Calculated properties

AlSb, sheet; LDA+SOC (remark: doubtful); E_vac − EF 4.4 eV
HfNbS4, sheet, -1% in-plane biaxial strain; DFT (LDA); E_vac − EF 5.6 eV
VMoS3Se, sheet; DFT (PBEsol) (remark: doubtful); E_vac − EF 5.9 eV
FeBr2, sheet, +3% in-plane biaxial strain; DFT (PBEsol); E_vac − EF 5.2 eV
SbVN2Cl2, sheet, +1.6% biaxial strain in its plane; DFT (PBE); E_vac − EF 5.8 eV
VSSe, sheet, +0.5% in-plane biaxial strain; DFT (LDA) (remark: doubtful); E_vac − EF 5.5 eV
TaRe2S5Se, sheet, +2.4% in-plane uniaxial strain perpendicular to the shortest lattice vector; DFT (PBEsol) (remark: doubtful); E_vac − EF 4.8 eV
FeSe, sheet; DFT (PBE) (remark: doubtful); E_vac − EF 4.4 eV
Ti3SnSe8, sheet, +2% biaxial strain in its plane; DFT (PBE); E_vac − EF 5.5 eV
NbMoTe4, sheet; DFT (r2SCAN); E_vac − EF 5.0 eV
NiClI, sheet, -1% biaxial strain in its plane; DFT (PBEsol) (remark: doubtful); E_vac − EF 5.8 eV
HfTiSe2Te2, sheet, -2% in-plane biaxial strain; DFT (r2SCAN) (remark: doubtful); E_vac − EF 5.0 eV